Relaxed structures from a DFT study of these cases:
- the reaction In(OH)* + F* + H2O(g) → In(OH)2* + HF(g) at a top In atom (originally bonded to 3 O and 3 F) on fluorinated bixbyite In2O3(111), with 3.4 F per nm²
- the reaction In(OH)2* + F* → In vacancy + InF(OH)2(g) at a top In atom (originally bonded to 3 O and 3 F) on fluorinated bixbyite In2O3(111), with 3.4 F per nm²
- the reaction In* + 3 F* → In vacancy + InF3(g) at a top In atom (originally bonded to 3 O and 3 F) on fluorinated bixbyite In2O3(111), with 3.4 F per nm²
- the reaction In* + 3 F* + 2 H2O(g) → In vacancy + InF(OH)2(g) + 2 HF(g) at a top In atom (originally bonded to 3 O and 3 F) on fluorinated bixbyite In2O3(111), with 3.4 F per nm²
- a top In atom (originally bonded to 3 O and 3 F) carrying 1 OH (the surface has 1 F fewer) on fluorinated bixbyite In2O3(111), with 3.4 F per nm²
- a top In atom (originally bonded to 3 O and 3 F) carrying 2 OH (the surface has 2 F fewer) on fluorinated bixbyite In2O3(111), with 3.4 F per nm²

They can include metastable forms and reference structures, such as a clean host or a free molecule. Learned potentials proposed many of the starting structures, and made any amorphous part.

A slab (10 F, 2 H, 48 In and 68 O atoms), relaxed in r2SCAN+rVV10 with the first 43 atoms held:
128
Lattice="14.3236 0 0 -7.1618 12.4046 0 0 0 27.5" pbc="T T F"
F 4.151 0.143 6.001
F 12.12 3.526 6
F 5.206 8.733 6
F -0.077 6.39 6.285
F 1.662 9.144 6.285
F -1.592 9.274 6.285
O 3.451 6.006 6.653
O -3.689 6.41 6.653
O 0.23 12.391 6.653
O 8.844 3.03 6.839
O 5.36 3.228 6.839
O 7.274 6.145 6.839
O 10.521 0.148 6.889
O 2.026 3.216 6.889
O 8.93 9.039 6.889
In -1.907 5.341 7.19
In 3.485 8.084 7.189
In -1.586 11.382 7.19
In 3.672 1.929 7.34
In 7.034 1.99 7.258
In 10.812 2.217 7.339
In 9.079 5.097 7.258
In 5.366 5.315 7.258
In 6.993 8.256 7.339
In -0.003 8.269 7.433
In 1.715 5.209 7.535
In -3.512 8.311 7.535
In 1.789 11.287 7.535
In 0.351 2.24 7.654
In -5.401 10.977 7.653
In 5.042 11.591 7.654
O 1.878 0.639 7.798
O 12.827 1.309 7.797
O 6.772 10.455 7.797
O -0.246 4.362 8.107
O 3.502 10.012 8.106
O -3.265 10.432 8.107
O 5.278 0.785 8.201
O 11.001 4.179 8.202
O 5.2 7.438 8.201
O -1.668 7.31 8.318
O 1.661 7.307 8.317
O -0.001 10.191 8.318
O 7.312 2.245 9.331
O 5.446 4.947 9.331
O 8.72 5.209 9.33
O 10.553 1.845 9.536
O 3.479 2.339 9.539
O 7.445 8.218 9.536
O 1.937 4.874 9.705
O -3.913 8.29 9.708
O 1.967 11.647 9.705
O 0.292 2.021 9.832
O -5.559 11.137 9.832
O 5.261 11.646 9.829
In 2.056 0.867 10.159
In 5.42 1.287 10.209
In 12.538 1.348 10.157
In 10.499 4.05 10.211
In 5.563 7.067 10.21
In 6.881 10.186 10.156
In -0.002 4.139 10.308
In -3.582 10.335 10.311
In 3.573 10.335 10.307
In 7.159 4.134 10.368
In 8.76 1.205 10.469
In 3.822 4.214 10.47
In 1.783 6.92 10.468
In 8.897 6.982 10.464
In -2.063 7.4 10.469
In 0.272 10.491 10.47
O -0.297 6.255 10.782
O 1.888 9.022 10.781
O -1.606 9.537 10.789
O -1.927 3.392 10.938
O 5.184 9.04 10.938
O -3.26 12.374 10.933
O 6.879 0.048 11.131
O 10.842 5.934 11.128
O 3.76 6.423 11.13
O 5.598 3.042 11.383
O 8.887 3.328 11.382
O 6.994 6.033 11.382
O 12.649 0.944 12.29
O 1.657 0.959 12.304
O 7.174 10.485 12.294
O 9.127 0.849 12.474
O 0.267 3.944 12.49
O 3.332 4.078 12.476
O 9.025 7.478 12.466
O -3.888 10.22 12.518
O 3.608 10.663 12.49
O 1.49 6.971 12.826
O -1.873 7.629 12.827
O 0.377 10.211 12.827
In -0.351 6.031 12.963
In 2.111 9.085 12.963
In -1.764 9.693 12.972
In -1.689 3.05 13.108
In 5.361 9.417 13.107
In -3.66 12.354 13.097
In 14.316 0 13.192
In 7.333 0.011 13.324
In 3.503 6.052 13.323
In 10.649 6.343 13.321
In 10.843 0.176 13.447
In 8.741 9.299 13.435
In 1.893 2.925 13.45
In 8.968 2.957 13.462
In 5.242 3.165 13.462
In 7.281 6.286 13.461
O -2.015 5.052 13.755
O 3.792 8.134 13.757
O -1.775 11.626 13.753
O 7.058 2.117 13.88
O 8.964 5.055 13.88
O 5.465 5.239 13.882
O 3.673 1.84 14.012
O 10.897 2.257 14.022
O 6.921 8.31 14.017
O 0.05 1.929 14.381
F -5.559 11.393 14.362
O 5.468 11.472 14.382
F -4.139 8.14 14.642
F 2.176 4.757 14.656
F 1.953 11.912 14.655
H -0.041 1.91 15.34
H 5.546 11.368 15.338

A slab (10 F, 2 H, 48 In and 68 O atoms), relaxed in r2SCAN+rVV10 with the first 43 atoms held:
128
Lattice="14.3236 0 0 -7.1618 12.4046 0 0 0 27.5" pbc="T T F"
F 4.151 0.143 6.001
F 12.12 3.526 6
F 5.206 8.733 6
F -0.077 6.39 6.285
F 1.662 9.144 6.285
F -1.592 9.274 6.285
O 3.451 6.006 6.653
O -3.689 6.41 6.653
O 0.23 12.391 6.653
O 8.844 3.03 6.839
O 5.36 3.228 6.839
O 7.274 6.145 6.839
O 10.521 0.148 6.889
O 2.026 3.216 6.889
O 8.93 9.039 6.889
In -1.907 5.341 7.19
In 3.485 8.084 7.189
In -1.586 11.382 7.19
In 3.672 1.929 7.34
In 7.034 1.99 7.258
In 10.812 2.217 7.339
In 9.079 5.097 7.258
In 5.366 5.315 7.258
In 6.993 8.256 7.339
In -0.003 8.269 7.433
In 1.715 5.209 7.535
In -3.512 8.311 7.535
In 1.789 11.287 7.535
In 0.351 2.24 7.654
In -5.401 10.977 7.653
In 5.042 11.591 7.654
O 1.878 0.639 7.798
O 12.827 1.309 7.797
O 6.772 10.455 7.797
O -0.246 4.362 8.107
O 3.502 10.012 8.106
O -3.265 10.432 8.107
O 5.278 0.785 8.201
O 11.001 4.179 8.202
O 5.2 7.438 8.201
O -1.668 7.31 8.318
O 1.661 7.307 8.317
O -0.001 10.191 8.318
O 7.286 2.258 9.34
O 5.432 4.947 9.339
O 8.714 5.214 9.331
O 10.529 1.837 9.524
O 7.46 8.218 9.535
O 3.472 2.35 9.558
O 1.944 4.877 9.711
O -3.888 8.284 9.716
O 1.959 11.648 9.706
O 0.283 2.008 9.817
O -5.553 11.132 9.829
O 5.26 11.643 9.823
In 12.525 1.345 10.144
In 6.886 10.19 10.15
In 2.047 0.865 10.157
In 5.404 1.302 10.211
In 10.478 4.048 10.206
In 5.596 7.076 10.196
In -0.028 4.14 10.279
In -3.57 10.329 10.312
In 3.574 10.336 10.3
In 7.142 4.145 10.372
In 8.742 1.207 10.467
In 3.803 4.222 10.518
In 1.769 6.925 10.467
In 8.922 6.985 10.469
In -2.025 7.383 10.503
In 0.266 10.497 10.471
O -0.27 6.239 10.832
O 1.889 9.028 10.779
O -1.598 9.529 10.802
O 12.361 3.377 10.909
O 5.193 9.043 10.939
O -3.264 12.375 10.931
O 6.864 0.061 11.127
O 10.854 5.929 11.129
O 3.782 6.443 11.092
O 5.544 3.072 11.402
O 8.864 3.332 11.382
O 7.005 6.041 11.391
O 12.633 0.926 12.274
O 1.656 0.956 12.302
O 7.191 10.494 12.285
O 0.239 3.845 12.373
O 9.106 0.859 12.476
O 9.061 7.474 12.475
O -3.875 10.22 12.515
O 3.608 10.68 12.472
O 3.295 4.187 12.601
O 1.565 6.991 12.819
O 0.375 10.228 12.825
O -1.804 7.601 12.858
In 2.115 9.12 12.959
In -1.761 9.67 12.99
In -1.705 3.031 13.076
In -0.199 5.908 13.075
In 5.392 9.457 13.101
In -3.662 12.362 13.094
In 14.311 0.002 13.185
In 3.624 6.184 13.231
In 7.317 0.02 13.321
In -3.605 6.343 13.32
In 10.83 0.181 13.437
In 1.83 2.929 13.446
In 8.768 9.302 13.438
In 8.964 2.964 13.462
In 5.231 3.195 13.488
In 7.341 6.303 13.463
O -1.966 5.023 13.751
O 3.821 8.207 13.777
O -1.783 11.626 13.754
O 7.043 2.137 13.881
O 9.009 5.059 13.883
O 5.499 5.28 13.888
O 3.644 1.873 13.996
O 10.887 2.252 14.015
O 6.946 8.323 14.011
O 0.007 1.902 14.364
F -5.548 11.397 14.356
O 5.466 11.462 14.374
F 1.367 4.723 14.577
F -4.098 8.157 14.639
F 1.949 11.905 14.648
H -0.091 1.921 15.323
H 5.55 11.35 15.328

A slab (10 F, 2 H, 48 In and 68 O atoms), relaxed in r2SCAN+rVV10 with the first 43 atoms held:
128
Lattice="14.3236 0 0 -7.1618 12.4046 0 0 0 27.5" pbc="T T F"
F 4.151 0.143 6.001
F 12.12 3.526 6
F 5.206 8.733 6
F -0.077 6.39 6.285
F 1.662 9.144 6.285
F -1.592 9.274 6.285
O 3.451 6.006 6.653
O -3.689 6.41 6.653
O 0.23 12.391 6.653
O 8.844 3.03 6.839
O 5.36 3.228 6.839
O 7.274 6.145 6.839
O 10.521 0.148 6.889
O 2.026 3.216 6.889
O 8.93 9.039 6.889
In -1.907 5.341 7.19
In 3.485 8.084 7.189
In -1.586 11.382 7.19
In 3.672 1.929 7.34
In 7.034 1.99 7.258
In 10.812 2.217 7.339
In 9.079 5.097 7.258
In 5.366 5.315 7.258
In 6.993 8.256 7.339
In -0.003 8.269 7.433
In 1.715 5.209 7.535
In -3.512 8.311 7.535
In 1.789 11.287 7.535
In 0.351 2.24 7.654
In -5.401 10.977 7.653
In 5.042 11.591 7.654
O 1.878 0.639 7.798
O 12.827 1.309 7.797
O 6.772 10.455 7.797
O -0.246 4.362 8.107
O 3.502 10.012 8.106
O -3.265 10.432 8.107
O 5.278 0.785 8.201
O 11.001 4.179 8.202
O 5.2 7.438 8.201
O -1.668 7.31 8.318
O 1.661 7.307 8.317
O -0.001 10.191 8.318
O 7.318 2.229 9.336
O 5.449 4.946 9.329
O 8.725 5.2 9.335
O 10.538 1.847 9.527
O 3.466 2.33 9.548
O 7.444 8.221 9.539
O 1.936 4.869 9.703
O -3.916 8.279 9.706
O 1.966 11.649 9.702
O 0.293 2.031 9.827
O -5.554 11.144 9.821
O 5.263 11.678 9.843
In 12.541 1.381 10.032
In 2.043 0.86 10.196
In 5.414 1.279 10.214
In 10.493 4.043 10.214
In 5.565 7.094 10.224
In 6.891 10.193 10.187
In -0.002 4.146 10.311
In -3.584 10.333 10.31
In 3.57 10.331 10.314
In 7.156 4.125 10.363
In 8.76 1.187 10.505
In 3.827 4.213 10.466
In 1.787 6.913 10.461
In 8.893 6.977 10.466
In -2.066 7.401 10.467
In 0.275 10.485 10.471
O -0.3 6.249 10.78
O 1.871 9.007 10.759
O -1.604 9.536 10.771
O -1.931 3.345 10.965
O 5.194 9.074 10.969
O -3.273 12.38 10.961
O 6.882 0.047 11.144
O 10.859 5.914 11.133
O 3.766 6.422 11.121
O 5.596 3.037 11.381
O 8.887 3.297 11.377
O 6.995 6.025 11.376
F 12.8 0.957 12.158
O 7.267 10.474 12.288
O 1.592 0.932 12.351
O 9.148 0.816 12.528
O 0.263 3.962 12.488
O 3.327 4.081 12.47
O 9.035 7.45 12.472
O -3.87 10.182 12.486
O 3.497 10.651 12.458
O 1.504 6.96 12.818
O -1.87 7.628 12.808
O 0.363 10.199 12.825
In 2.104 9.063 12.948
In -0.344 6.063 12.966
In -1.767 9.693 12.958
In -1.668 3.129 13.139
In -3.689 12.324 13.129
In 5.359 9.52 13.193
In 7.31 0 13.337
In 3.525 6.06 13.319
In 10.651 6.339 13.327
In 1.887 2.919 13.437
In 8.988 2.921 13.45
In 8.755 9.274 13.44
In 7.176 12.302 13.374
In 5.238 3.155 13.461
In 7.28 6.28 13.458
In 10.792 0.049 13.613
O 3.802 8.139 13.745
O -1.996 5.094 13.804
O -1.792 11.617 13.773
O 7.059 2.111 13.876
O 10.971 2.198 13.927
O 8.975 5.02 13.865
O 5.469 5.223 13.88
O 3.659 1.837 14.011
O 6.922 8.296 14.003
O 5.428 11.503 14.208
O -0.058 1.953 14.349
O -5.43 11.344 14.453
F 2.156 4.734 14.647
F -4.114 8.108 14.653
F 1.86 11.908 14.742
H -0.245 1.959 15.296
H -5.364 11.389 15.414

A molecule (1 F, 2 H, 1 In and 2 O atoms), relaxed in r2SCAN+rVV10:
6
pbc="F F F"
In 0.005 0.029 -0.005
F 0.31 1.943 -0.277
O -1.147 -0.861 -1.324
H -1.446 -0.228 -1.985
O 0.886 -0.775 1.557
H 1.39 -0.108 2.034

A molecule (1 F, 2 H, 1 In and 2 O atoms), relaxed in r2SCAN+rVV10:
6
pbc="F F F"
In -0.103 0.299 0.434
F -0.469 1.374 2
O -0.53 -1.616 0.652
H -0.341 -2.129 -0.139
O 0.631 1.315 -1.093
H 0.812 0.756 -1.854
